PET-OMat-S (machine-learned potential) gives orthorhombic Pr2Fe3CuB4 (praseodymium iron copper boride) (C222) a ΔEf of -0.29 eV atom⁻¹.
mBEEF gives VWRhNi (Pmmm) a ΔEf of -0.23 eV atom⁻¹.
DFT (r2SCAN) gives rhombohedral Zr2IrCo3 intermetallic (R-3m) a ΔEf of -0.36 eV atom⁻¹.
DFT-PBEsol predicts that SrPbN2 (I-42d) has a ΔEf of 0.02 eV atom⁻¹.